Computed values

* gas-phase ion-pair formation e⁻ + Hf(NMe2)2(OMe) → Hf(NMe2)(OMe)⁺ + NMe2⁻ + e⁻: ωB97M-V//ωB97X-D3(BJ) (remark: not checked against measurements) reaction threshold energy from thermochemistry at 0 K 9.18 eV
* (0001) face of ruthenium with 25% of its hcp hollows filled by oxygen in a 2×2 superstructure, C atom (in C6H18HfN3; bonded to 3 H and N; one of 6 alike) of the adsorbed product of the step Hf(NMe2)4 → Hf(NMe2)3* + NMe2*, at a coverage of 0.99/nm²: r2SCAN ΔSCF on r2SCAN+rVV10 geometries (remark: not checked against measurements; the product may have lower forms) BE(C 1s) + Φ(adsorbate-free surface) − BE(C 1s, C bonded to 3 H and N in Hf(NMe2)4 gas) -0.57 eV, initial-state C 1s binding-energy shift vs. C bound to 3 H and N in gas-phase TDMAH, after adding the adsorbate-free substrate's work function 1.33 eV, final-state (screening) part of the C 1s shift (relative to C bonded to 3 H and N in gaseous Hf(NMe2)4, after adding the adsorbate-free surface's work function) -1.90 eV
* amorphous AlN, reaction Al-N + H2O → Al-OH + H-N of one molecule with one Al-N bond, at one 2.04 Å bond picked for a low transition state, with the attacked Al bonded to 4 N, and the leaving N to 4 Al at angles of 87°, 114° and 116° to the bond, in the product: r2SCAN+rVV10 (remark: a learned potential made the glass; other bonds change too) net charge on the attacked Al by Bader partitioning 2.40 e, Bader effective charge of the departing N atom -2.00 e, Bader charge q of the O from the incoming molecule -1.52 e, net atomic charge of the transferred H from Bader analysis 0.35 e
* amorphous HfO2 and amorphous SiO2 between TiN(001) electrodes with 1.7 more O per nm², O atom (bonded to 2 Hf at 2.03 to 2.13 Å and 1 Ti at 2.08 Å; 2.8 Å from the defect's centre; 2.1 Å into the amorphous HfO2 from the electrode's outer plane) at an O vacancy (2.1 Å into the amorphous HfO2 from the electrode's outer plane) in a stack: DFT-r2SCAN (remark: one small model of the interface; includes a wider rearrangement of the stack; atoms move off their sites) ground-state atoms-in-molecules (AIM) charge on O -1.33 e, increase in electron population on the core-hole atom from states within about 1 eV of the Fermi energy -0.01
* a-In-Zn-O (cation ratio In:Zn = 5:1), O atom (bonded to 4 In at 2.12 to 2.29 Å), undefected host, quenched structure no. 1: DFT-r2SCAN (remark: such values missed their lab check; a learned potential made the glass) nuclear quadrupole coupling constant C_Q of ¹⁷O 2.13 MHz, asymmetry η<sub>Q</sub> of the quadrupole coupling tensor 0.32
* gaseous CoOBr2, name: dibromooxocobalt: ωB97M-V//ωB97X-D3(BJ) Br 4p weight in the excess-electron MO of the relaxed anion 68 %, Co 3d weight in the excess-electron MO of the relaxed anion 21 %, O 2p weight in the excess-electron MO of the relaxed anion 11 %, root-mean-square (RMS) radius of the orbital occupied by the extra electron in the geometry-optimized anion 2.2 Å
* otherwise H-terminated 4H-SiC(11-20), reaction B(CH3)3(g) → B(CH3)2* + CH3* (dissociative adsorption; B(CH3)2 goes to the C atom and CH3 to the Si atom) at two bonded surface atoms (bare Si and bare C), slab model with a 1.07 nm² lateral cell: HSE06-D3(BJ)//r2SCAN+rVV10 (remark: r2SCAN+rVV10 missed its lab check on barriers) energy barrier measured from the adsorbed state 0.22 eV, transition-state energy relative to the separated reactants -0.34 eV, ΔE‡_rev 1.92 eV, overall barrier height, largest energy difference between any state and a later, higher one 0.22 eV
* surface reaction Al(N(CH3)2)Cl2(ads) → AlCl2(ads) + N(CH3)2(ads) on the Al termination of RuAl(100): RPBE//rev-vdW-DF2 reaction barrier measured from the adsorbed reactant 1.15 eV, energy of the activated complex relative to the reactant in the gas phase -0.52 eV
* Fe in Im-3m, in tension along [100], other stresses relaxed: DFT-PBEsol transverse strain along [010] at 1% tensile strain -0.4 %, transverse strain along [010] at 2.5% tensile strain -0.9 %, transverse strain along [010] at 5% tensile strain -1.7 %, transverse strain along [010] at 7.5% tensile strain -2.5 %, transverse strain along [010] at 10% tensile strain -3.3 %, transverse strain along [010] at 12.5% tensile strain -4.1 %
* isolated neutral Zr–Pb atom pair, most stable electronic state found: scalar-relativistic r2SCAN energy difference ΔE between the second-lowest and lowest electronic configurations found at a separation of 2.4 Å 0.02 eV, energy difference ΔE between the second-lowest and lowest electronic configurations found at a separation of 2.6 Å 0.15 eV
* step with initial state cyclo[C(CH2CH3)(O)CCCHCH]* and final state CH3CH2C(C)(O)CHCHC* on Rh (211): harmonic transition-state theory on r2SCAN+rVV10//rev-vdW-DF2 (remark: the same calculation in rev-vdW-DF2 missed its lab check on barriers; the slab's lower magnetic state isn't used) log₁₀ of the forward rate constant k<sub>f</sub> (s⁻¹) at 200 °C 8.3, log₁₀ of the forward rate constant k<sub>f</sub> (s⁻¹) at 300 °C 9.1, log₁₀ of the forward rate constant k<sub>f</sub> (s⁻¹) at 400 °C 9.7, lg(k<sub>rev</sub>/s⁻¹) at 300 °C 2.9
* aqueous complexation of [Cd(H<sub>2</sub>O)<sub>7</sub>]²⁺ by C<sub>2</sub>H<sub>7</sub>NO yielding [Cd(C<sub>2</sub>H<sub>7</sub>NO)(H<sub>2</sub>O)<sub>4</sub>]²⁺ + 3 H<sub>2</sub>O, ligand, in any protonation state: ethanolamine: PBE0-D3(BJ)/SMD//B3LYP-D4 with no outer waters (remark: the same calculation in ωB97M-V/SMD missed its lab check; the method's mean absolute error on like measurements is 8.8 log units) lg K for complex formation at 25 °C 8.6
* isolated neutral Ti–Ag atom pair, different orbitals for different spins, lowest state found: scalar-relativistic r2SCAN expectation value of S² at a separation of 0.6 Å 3.77, expectation value of S² at a separation of 0.7 Å 3.77, expectation value of S² at a separation of 0.8 Å 3.78, expectation value of S² at a separation of 0.9 Å 3.78, expectation value of S² at a separation of 1 Å 3.79, expectation value of S² at a separation of 1.1 Å 3.79
* surface reaction CHOH_ads → COH_ads + H_ads on single-crystal Mo(321): harmonic transition-state theory on r2SCAN+rVV10//rev-vdW-DF2 (remark: the same calculation in rev-vdW-DF2 missed its lab check on barriers) log₁₀ of the forward rate constant k<sub>f</sub> (s⁻¹) at 200 °C 11.8, log₁₀ of the forward rate constant k<sub>f</sub> (s⁻¹) at 300 °C 12.1, log₁₀ of the forward rate constant k<sub>f</sub> (s⁻¹) at 400 °C 12.3, log₁₀(k_−1/s⁻¹), reverse step, per site with θ = 1 for each reacting adsorbate, T = 300 °C 3.1
* gas-phase negative ion formation via e⁻ + BiF<sub>4</sub> → BiF<sub>3</sub> + F⁻: ωB97M-V//ωB97X-D3(BJ) (remark: not checked against measurements) reaction threshold energy from thermochemistry at 0 K -2.39 eV
* cleavage of free SnCl(OH)<sub>2</sub>⁺ into SnCl(OH) and OH with the charge remaining on SnCl(OH): ωB97M-V//ωB97X-D3(BJ) (remark: not checked against measurements) D(0 K) 3.23 eV